Simulation summary

According to r2SCAN, a Zn atom (bonded to 4 O; 3.57 Å from the defect) at an O vacancy (charge 0; the missing O was bonded to 2 In and 2 Zn; nearest metals Zn at 1.4 Å, In at 1.8 Å, Zn at 1.9 Å, In at 2.5 Å and In at 3.5 Å) in a-In–Ga–Zn–O with cation ratio In:Ga:Zn = 2:1:3 (remark: such values missed their lab check; a learned potential made the glass) has a quadrupole coupling C_Q of ⁶⁷Zn of -18.6 MHz and a field-gradient asymmetry η of 0.46. At the r²SCAN with semicore states level, a Zn atom (bonded to 4 O at 1.96 to 2.04 Å) in amorphous In-Ga-Zn oxide (In:Ga:Zn = 1:3:6) (defect-free, quenched sample 6) (remark: such values missed their lab check; a learned potential made the glass) shows a quadrupole coupling C_Q of ⁶⁷Zn of 20.1 MHz. According to LAK on r²SCAN geometries, a Zn atom (bonded to 4 O; 3.39 Å from the defect) at an O vacancy holding one H (charge -1; as H on metal; the missing O was bonded to 4 In; nearest metals In at 1.7 Å, In at 2.4 Å, In at 2.5 Å, In at 2.5 Å and Zn at 2.8 Å) in amorphous ternary oxide containing indium and zinc in a mole ratio of 2 to 1 (remark: such values missed their lab check; a learned potential made the glass; it may ionize in a larger cell; metals trap two of the electrons, and in HSE06 such forms are almost never as stable as charge +1; includes a lasting rearrangement of the glass; the sign means little, as η is near 1) has a quadrupole coupling C_Q of ⁶⁷Zn of 10.5 MHz. At the r²SCAN with semicore states level, a Zn atom (bonded to 4 O at 1.94 to 2.11 Å) in amorphous Ga-Zn oxide (Ga:Zn = 1:1) (defect-free, quenched sample 3) (remark: such values missed their lab check; a learned potential made the glass; the sign means little, as η is near 1) shows a quadrupole coupling C_Q of ⁶⁷Zn of -29.9 MHz.